[DFT-r2SCAN] amorphous InGaZnO4 of low density (4.75 g/cm³), O atom (bonded to 1 In and 2 Ga; 3.74 Å from the defect) at interstitial H (charge -1; as a hydroxyl; nearest metals Ga at 2.3 Å, In at 2.6 Å, Zn at 3.0 Å, Ga at 3.1 Å and In at 3.1 Å) (remark: not checked against measurements; a learned potential made the glass; metals trap two of the electrons, and in HSE06 such forms are almost never as stable as charge +1; without the cell's charged background, about 0.2 eV higher per unit of positive charge; with the core hole its sign may differ): initial-state oxygen 1s core-electron binding energy minus its mean value in the film without defects = 0.32 eV, initial-state O 1s core-level shift (CLS) from the same atom's binding energy in the pristine structure = 0.13 eV